Calculated properties

formula  case  functional  remark  s-projected atomic spin population (PAW sphere) [electrons]  p spin population ρ_p inside the atom's PAW sphere [electrons]
amorphous InGaZnO4 of low density (4.75 g/cm³)  O atom (neighbours Ga at 1.85 Å (which has 4 O), Ga at 1.86 Å (4 O), Zn at 1.90 Å (3 O); 2.54 Å from the defect) at interstitial H (charge 0; as H on metal; nearest metals Zn at 1.7 Å, In at 2.6 Å, In at 2.8 Å, In at 3.0 Å and Ga at 3.2 Å)  r2SCAN meta-GGA  a learned potential made the glass; the structure isn't a minimum in HSE06; this form is never the stable one in HSE06  0.003  0.087